DFT results

A Ga atom (bonded to 4 O at 1.81 to 1.89 Å) (the 2nd highest in coupling of 4 such) in amorphous oxide with a metal composition of In:Ga:Zn = 1:4:1 (quenched, defect-free, sample ID 3) was studied in LAK on r2SCAN geometries (remark: such values missed their lab check; a learned potential made the glass), where its C_Q(⁷¹Ga) equals 21.5 MHz. a Ge dangling bond (backed by two O and one Ge) with added Cl near the interface of GeO2 on Ge(001) (model 2) (d_int = 1.2 Å (in a-GeO2, from interface #1)) was studied in HSE06 hybrid DFT (remark: one site in one model; the site was built around H, so may be tight; a lower structure may be missing; not checked against measurements), where its ΔE_pass (molecular Cl2 reference, EF at Ge midgap, negative if exothermic) equals -1.67 eV and its energy of the passivation reaction consuming HCl and liberating 1/2 H2, for a Fermi level in the middle of the Ge gap (negative values exothermic) equals -0.69 eV. one H atom on free-standing monolayer h-BN with a six-atom hole (one ring) whose 6 rim atoms each carry one H was studied in r2SCAN+rVV10 (remark: not checked against measurements; roughly relaxed, and needn't be a minimum or a saddle), where its total energy referenced to the isolated atom, held at the widest channel's constriction equals 0.05 eV. The etch step (*Ge)(*Si)GeCl2 + Cl(g) → (*Si)GeCl3 + *Ge• (Cl• breaking the Ge-Ge back bond; once the site has reacted with 1 Cl2) on Si0.5Ge0.5(100)-(2×1), with one Cl on each dimer atom (at a site where one Ge atom starts bonded to Cl at 2.18, Cl at 2.27, Si at 2.44, Ge at 2.53 Å, 1.22 nm² cell) was studied in HSE06-D3(BJ)//r2SCAN+rVV10 with a ωB97M-V cluster correction (remark: not checked against measurements; includes the strain of a crowded layer; one random arrangement of the alloy; without the halogen atom's spin-orbit coupling), where its E_ads before reaction (negative = bound) equals -0.22 eV and its energy change from the separated reactants to the product equals -2.06 eV. A Hf(Al) center in AlSb [F-43m] (net charge +1 per defect, number density 1 x 10^20/cm^3, scattering by free charge carriers excluded) was studied in PBEsol (partly with r2SCAN force constants) + T-matrix and Boltzmann transport (remark: the same calculation in r2SCAN missed its lab check on dopants that give free carriers; the defect's scattering is probably a little low), where its lattice thermal conductivity κL at room temperature for a boundary mean free path of 20 nm equals 3.42 W/m-K, its lattice thermal conductivity κL at room temperature for a boundary mean free path of 100 nm equals 6.16 W/m-K and its lattice thermal conductivity κL at room temperature for a boundary mean free path of 1000 nm equals 9.76 W/m-K. Within B2GP-PLYP-D3(BJ)//ωB97X-D3(BJ), electron-impact ionization of gaseous SbCl3(py) with loss of a neutral Cl atom, giving the SbCl2(py)⁺ cation and 2 outgoing electrons (py: pyridine) (remark: not checked against measurements) is found to have a thermochemical threshold Eth(0 K) of 9.32 eV. Within detailed balance with unit sticking on optB88-vdW//rev-vdW-DF2, Al(Me-amd)Cl2* on mixed Al/Sc-terminated Al3Sc(111) (Me-amd: N,N'-dimethylacetamidinate) (remark: the same calculation in rev-vdW-DF2 missed its lab check on binding energies; a pose with a barely broken bond is lower; some starts fell apart, so it may be short-lived) is found to have a desorption rate constant at 200 °C, log10(k/s⁻¹) of 2.7. Within HSE06 hybrid DFT, C-on-Si substitution near the SiO2/4H-SiC interface in polar-face model 3 (SiO2 on carbon-face (000-1) 4H-SiC, site in the SiC 1.6 Å away from interface 2, with 4 nearest-neighbour C) (remark: one site in one model) is found to have a total spin moment in charge state +2 of 0.00 Bohr magnetons, a minimum bond length at the C atom (C–C bond), charge state +2 of 1.462 Å and an IAO charge of the C atom, charge state +2 of 0.10 e. Within r2SCAN meta-GGA, the (N(O)–C(O)) defect complex in HfZrO4 [Pc] (polar orthorhombic phase, Hf and Zr in alternate (001) planes, charge +3, at a 4-fold site of O and a 3-fold site of O, C1 symmetry, local vibrational mode: the 3rd highest of 3) (remark: its lab check passed, but had no case like this; the structure may be metastable in r2SCAN; may lie within the host's longitudinal optical band) is found to have a harmonic frequency ω of 821 cm^-1, a ν̃_harm (¹⁴N → ¹⁵N at the defect's N) of 811 cm^-1, a harmonic LVM frequency (defect carbon as ¹³C instead of ¹²C) of 819 cm^-1 and a harmonic vibrational frequency with ¹⁸O substituted for ¹⁶O at an O site 1.37 Å from the defect C atom of 802 cm^-1. Nb migration by the vacancy mechanism in HfN [Fm-3m] (on Hf's site, paired with a vacancy of Hf) was studied in r2SCAN meta-GGA (remark: this method missed its lab check), where its activation energy of diffusion at a fixed vacancy concentration equals 4.53 eV. a substitutional Ir impurity at a lattice site 4.6 Å beneath the (100) surface of Mo was studied in rev-vdW-DF2 (remark: this method missed its lab check on pure metals), where its substitutional energy of Ir at the Mo site (μ_Ir and μ_Mo from the pure solids) equals 0.06 eV. An O atom (bonded to 3 Ga; 2.37 Å from the defect) at an O vacancy with one H 4.1 Å away (charge +1; as H on metal; the missing O was bonded to 3 Ga; the metals nearest to the vacant site are Ga at 2.2 Å, Ga at 2.6 Å, Ga at 2.9 Å, Ga at 3.1 Å and Ga at 3.1 Å) in amorphous In-Ga oxide (In:Ga = 1:5) was studied in r2SCAN meta-GGA (remark: such values missed their lab check; a learned potential made the glass), where its ¹⁷O quadrupole coupling constant (C_Q) equals 4.96 MHz and its EFG asymmetry parameter η equals 0.61.